DFT results

We ran r²SCAN+rVV10 on the (010) surface plane of monoclinic Ba₂Sb₃ (P2₁/c, monoclinic) (Sb-terminated, with Sb (out of BaSb), Ba (out of BaSb) and Sb beneath, from the bulk band edges) and found that its EA is 3.1 eV.
When the (101) surface plane of tetragonal ScSr₂O₃F (P4/nmm, tetragonal) (terminated by O (out of ScO), with Sc (out of ScO) and OF beneath, from the bulk band edges) is calculated with r²SCAN, the EA is 0.5 eV.